Simulation summary

mBJ gives Zn₂HfGeO₆ (R3, No. 146) an effective mass of electrons of 0.40 m0.

DFT-PBEsol gives AlInSc₃N₅ (Imm2, No. 44) (remark: doubtful) an effective mass of electrons of 0.39 m0.

DFT-PBE predicts that CsKB₆H₆ (F4̄3m, No. 216) has an effective mass of electrons of 0.84 m0.

revTPSS gives Sc₂Sb₂Se₃Te₃ (Pm, No. 6) an effective mass of electrons of 0.45 m0.

DFT-PBEsol gives InAl₂N₃ (Cmc2₁, No. 36) an effective mass of electrons of 0.25 m0.

PBE+D3(BJ) gives a nanosheet of Sb₂Te₃ (Pnma, No. 62) (N = 2 layers) (remark: doubtful) an effective mass of electrons of 0.15 m0.

DFT (r2SCAN) gives Be₂CdZnTe₂Se₂ (Cm, No. 8) an effective mass of electrons of 0.19 m0.

DFT-PBEsol gives Na4Mg2SeS3 (Fmm2) an effective mass of electrons of 0.28 m0.